According to optB88-vdW//rev-vdW-DF2, the reaction Hdmpd* → dmpd* + H* on Ru(10-15) (Hdmpd: 2,4-dimethyl-1,3-pentadiene, dmpd: 2,4-dimethylpentadienyl) (remark: not checked against measurements) has a reaction energy (each species adsorbed separately) of -0.56 eV. According to rev-vdW-DF2, CH$_{3}$Br(ads) → CH$_{3}$(ads) + Br(ads) on the Mo(321) surface (remark: not checked against measurements) has a reaction energy (each species adsorbed separately) of -2.64 eV. At the optB88-vdW//rev-vdW-DF2 level, N$_{2}$(ads) → 2 N(ads) on Rh(111) (remark: not checked against measurements) shows a reaction energy (each species adsorbed separately) of -0.19 eV. At the HSE06-D3(BJ)//r2SCAN+rVV10 level, the ligand transfer F* + Al(CH3)3 → CH3* + AlF(CH3)2, which hands CH3 to a top Ga atom (originally bonded to 3 F and 2 O; already with 2 CH3 in place of as many F; already 2.8 Å from its original site) on fluorinated β-Ga2O3(010), with 11.6 F per nm² (1.37 nm² cell) (remark: not checked against measurements; a surface atom is also pulled from its site; the surface is metastable, as it has a lower form) shows a reaction energy (from the separated reactants to the adsorbed products, before desorption) of -1.33 eV. According to r2SCAN+rVV10//rev-vdW-DF2, CHCHCHC(ads) → CCHCHC(ads) + H(ads) on the Ir(211) surface (remark: not checked against measurements) has a reaction energy (each species adsorbed separately) of -0.11 eV. According to RPBE//r2SCAN+rVV10, the etch step F(g) → F (on the site's own Si), with none of the surface's bonds parted (the first reaction of F• near the Si-Si back bond of (*Si)3SiF) on Si(111):F with one F per top Si (lateral cell area of 1.15 nm²) (remark: not checked against measurements; its electronic state is in doubt) has a reaction energy (from the separated reactants to the product) of -3.18 eV. According to rev-vdW-DF2, CH$_{3}$OH* → CH$_{3}$O* + H* on the Si-terminated (10$\bar{1}$1) surface of hexagonal MoSi$_{2}$ (remark: not checked against measurements) has a reaction energy (each species adsorbed separately) of -1.17 eV. At the rev-vdW-DF2//r2SCAN+rVV10 level, the reaction O-AlEt2* → O-Al(CH2CH2)* + C2H6 (hydrogen transfer between ligands; following O-H* + AlEt3 → O-AlEt2* + C2H6; the grafted Al is bonded to one O and one OH of the surface) on α-cristobalite SiO2(101) with 4.9 single silanols per nm² (1.63 nm² cell) (remark: not checked against measurements) shows a reaction energy (to the separated products) of 1.77 eV, a reaction energy (to the adsorbed products, before desorption) of 1.54 eV and a desorption energy of the gaseous product of 0.23 eV. At the RPBE//rev-vdW-DF2 level, the reaction CHCHCCHCHC* → CHCCHCHC* + CH* on Ni(111) (remark: not checked against measurements) shows a reaction energy (each species adsorbed separately) of -0.33 eV. According to RPBE//rev-vdW-DF2, SiCl$_{2}$F* → SiClF* + Cl* on Ni/Si-terminated NiSi(111) (remark: not checked against measurements) has a reaction energy (each species adsorbed separately) of -0.47 eV. According to optB88-vdW//rev-vdW-DF2, splitting of chemisorbed CH$_{3}$C(C)CH$_{2}$ into adsorbed CH$_{3}$C(C)CH and a hydrogen adatom on Al-terminated Al$_{3}$Ti(110) (remark: not checked against measurements) has a reaction energy (each species adsorbed separately) of 0.09 eV. According to optB88-vdW//rev-vdW-DF2, the elementary step Si(CH₃)(CHCH₂)* + * → SiCH₃* + CH₂CH* on Cu(111) (remark: not checked against measurements) has a reaction energy (each species adsorbed separately) of 0.70 eV. According to r2SCAN+rVV10, the reaction AlMe3 → AlMe2* + Me* (AlMe3 = trimethylaluminium) at a full inhibitor layer of (dimethylamino)trimethylsilane (bound by SiMe3(NMe2) + H* → SiC3H9* + C2H7N; 2.7 per nm²) on amorphous Al2O3 with 7.2 OH per nm² (1.11 nm² cell) (remark: not checked against measurements; one patch of a glass that a learned potential made; the slab has a lower form) has a reaction energy (from the separated reactants to the adsorbed products) of 0.17 eV.